When the gas-phase reaction RuCpI(CO)2 → RuCpI(CO) + CO is calculated with PBE0-D3(BJ) (remark: this method missed its lab check), the bond dissociation enthalpy at 298 K is 184.6 kJ mol⁻¹ and the reaction entropy at 298 K and 1 bar is 161 J/(mol K). We ran harmonic transition-state theory on RPBE//rev-vdW-DF2 on the reaction Al(acac)(CH3)2* → Al(acac)(CH3)* + CH3* on Al/Ir-terminated IrAl(110) (acac: acetylacetonate) and found that its log10 of the reverse rate coefficient in s⁻¹ per surface site at 300 °C, for unit coverages of the reacting species is 3.2 and its log10 of the probability of reaction per surface impingement from the gas at 300 °C is -15.6. We ran B3LYP-D4/C-PCM with no outer waters on aqueous-phase [Si(C6H5O2)2(OH)2] (tetrahedral, singlet, ligand bound by 2 phenolic O, protonated at phenolic O ×2; ligand, in any protonation state: catecholate) and found that its shortest bond length from Si to the ligand's phenolic O is 1.640 Å, its longest bond length from Si to the ligand's phenolic O is 1.650 Å and its Si–O_OH distance is 1.624 Å. When the reaction Ru(chd)(CO)3 → Ru(chd)(CO)2* + CO* (Ru(chd)(CO)3 = tricarbonyl(1,3-cyclohexadiene)ruthenium) at a full inhibitor layer of 3-hexyne (bound by hexyne → C6H9* + ½ H2; 3.2 per nm²), less one molecule per cell, on clean Ru(0001) surface (cell footprint 1.57 nm²) is calculated with r2SCAN+rVV10 (remark: other bonds change too; the inhibitors move aside, over an unknown barrier), the shorter of the two Ru-C distances involved in the reaction at the transition state is 1.88 Å and the max of the two reacting Ru-C distances at the TS is 2.45 Å. We ran HSE06-D3(BJ)//r2SCAN+rVV10 on the reaction C5H15N2Si* + H* → CH4 + C4H12N2Si* at a full inhibitor layer of tris(dimethylamino)(methyl)silane (bound by SiMe(NMe2)3 + H* → SiC5H15N2* + C2H7N; 1.4 per nm²) on amorphous SiO2 with 4.1 OH per nm² (1.45 nm² cell) (remark: r2SCAN+rVV10 missed its lab check on layers' densities and losses; one patch of a glass that a learned potential made; the saddle may be that of another motion; the slab has a lower form) and found that its ΔE‡ is 2.89 eV. When rock-salt zirconium carbide (crystal structure from r2SCAN) is calculated with LAK, the average Fermi velocity is 7.09 ×10⁵ m/s. When the Σ3 (110) twist grain boundary in diamond-cubic Si is calculated with DFT-HSE06 (remark: from thin grains and few k-points, so it can be tenths of an eV off), the calculated bandgap is 1.35 eV, the topmost occupied level with respect to the bulk VBM is -0.05 eV and the lowest unoccupied state energy referenced to the bulk conduction-band minimum is 0.16 eV. We ran ωB97M-V//ωB97X-D3(BJ) on gaseous Me-amd (name: the neutral radical of the N,N'-dimethylacetamidinato ligand) and found that its N-centred 2p character of the orbital holding the additional electron in the structurally relaxed anion is 88 %, its H-centred 1s character of the orbital holding the additional electron in the structurally relaxed anion is 10 % and its RMS radius of the excess-electron orbital in the relaxed anion is 1.8 Å. We ran PBEsol ΔSCF on r2SCAN+rVV10 geometries on a surface Mg atom (bonded to 5 O, and to C of the adsorbate; level with the adsorbate-free surface's top heavy atom) beside intact adsorbed AlMe3 on bare MgO(100) (coverage 0.71 per nm²) (remark: its lab check passed, but had no case like this) and found that its Mg 2p3/2 core-level shift with respect to the substrate line is 0.65 eV. When P on the Si site in hafnon (hafnium silicate) (most stable configuration of each charge state) is calculated with DFT-HSE06 (remark: not checked against measurements), the ΔE^f (q = -1, E_F = E_v, hydrostatic, ΔV/V_0 = -1.5%) is 102 meV, the ΔE^f (q = -1, E_F = E_v, hydrostatic, ΔV/V_0 = +1.5%) is -114 meV, the change in defect formation energy at -2% biaxial strain in the (001) plane for charge state -1, with the Fermi level at the VBM is 24 meV, the change in defect formation energy at +2% biaxial strain in the (001) plane for charge state -1, with the Fermi level at the VBM is -78 meV, the strain-induced shift in formation energy for the lowest-energy defect orientation, uniaxial stress along [100], -1% strain, q = -1, E_F = E_VBM is 0 meV and the strain-induced shift in formation energy for the lowest-energy defect orientation, uniaxial stress along [100], +1% strain, q = -1, E_F = E_VBM is -15 meV. When the etch step (*Ge)2(*GeH)Si(OH) + H2O(g) + H2O(g) → (*Ge)2Si(OH)2 + *GeH2 + H2O(g) (H2O breaking the Si-Ge dimer bond, with a second H2O as the proton's relay) on Si0.5Ge0.5(100)-(2×1):H (one H per dimer atom) (reacting Si: initial d(Si-O) = 1.66 Å, d(Si-Ge) = 2.39, 2.39, 2.46 Å, 2.46 Å bond broken, 1.22 nm² supercell) is calculated with r2SCAN+rVV10 (remark: its k-points omit Γ, so the gap may be too wide; one random arrangement of the alloy), the calculated HOMO–LUMO gap of the thin slab before the step, including surface states is 1.64 eV, the calculated electronic gap of the thin slab model at the TS geometry, counting surface states is 1.67 eV and the calculated E_LUMO − E_HOMO of the reacted thin slab (surface states counted, any gas product removed) is 1.67 eV. We ran ωB97M-V/SMD//B3LYP-D4 on the cleavage of the Hf-O bond in HfF3-OSi(OH)3 (a model cluster for Hf silicate) by aqueous H3PO4 (3 additional explicit water molecules, 1 M etchant, pathway in which the metal first binds the incoming group) (remark: this method missed its lab check; includes the metal's uptake of water; the metal may hold too few waters; forms with a further bridge, which can be much lower, were left out) and found that its relative electronic energy of the pre-reactive complex (separated reactants set to zero) is -158.7 kJ mol⁻¹, its electronic energy of intermediate I1 (bond retained, non-aqua ligand newly attached to the metal) measured from the separated-reactant limit is -129.1 kJ mol⁻¹, its electronic energy of the second transition state (hydrogen transfer) with respect to the isolated reactants is -122.3 kJ mol⁻¹, its second-intermediate electronic energy (bond not yet cleaved, incoming non-water group coordinated to the metal, zero at infinitely separated reactants) is -174.9 kJ mol⁻¹, its TS3 electronic energy (H transfer, vs. free reactants) is -158.7 kJ mol⁻¹ and its electronic energy of the third intermediate relative to the separated reactants (with the bond whole and a new group other than water on the metal) is -164.5 kJ/mol. When NO-covered Ni/Si-terminated NiSi(010) (b < a < c setting) (1.16 nm² of surface per periodic cell) is calculated with harmonic free energies on rev-vdW-DF2 (remark: not checked against measurements; rough, and ignores reactions; a lower bound, as no denser layer was counted), the equilibrium adsorbate coverage at 200 °C, p(NO) = 10 Pa is 8.7 per nm². When a Ti interstitial defect in β-silicon nitride (charge +1, spin 3/2, about S6 symmetry, nucleus: Ti with 6 N at 2.43 Å, part of the defect and with the most spin) is calculated with PBEsol on HSE06 geometries (remark: not checked against measurements), the C_Q(⁴⁷Ti) is 9.93 MHz. We ran DFT-HSE06 on a Si•(O₂Si) dangling bond near the Si(110)/SiO2 boundary (1.4 Å into the amorphous SiO2 from interface 1, total charge 0, reaction: Si-H + HF → Si-F + H2) (remark: one path at one site in one model; not checked against measurements) and found that its energy of the initial state with respect to a lone neutral passivated site and a free HF molecule is -0.21 eV, its transition-state energy relative to the isolated neutral passivated site and gas-phase HF is 1.34 eV and its ΔE of reaction, isolated reactants to isolated products is -1.30 eV. When the reaction O-H* + MoOCl4 → O-MoOCl3* + HCl at a full inhibitor layer of (dimethylamino)trimethylsilane (bound by SiMe3(NMe2) + H* → SiC3H9* + C2H7N; 2.7 per nm²), less one molecule per cell, on amorphous Al2O3 with 7.2×10¹⁴ OH/cm² (1.11 nm² supercell, gas pressure 10 Pa) is calculated with transition-state theory on r2SCAN+rVV10 (remark: not checked against measurements; one patch of a glass that a learned potential made; the slab has a lower form; with estimated vibrations), the log10 of the prefactor of the reaction from the adsorbed state in s⁻¹ at 400 °C is 12.2, the common logarithm of the forward reaction rate coefficient (per second, from the adsorbed state) at 400 °C is 12.3, the log10 of the reverse rate constant in s⁻¹ at 400 °C is 7.3 and the log10 of the probability of reaction per gas-surface collision at 400 °C is -0.1.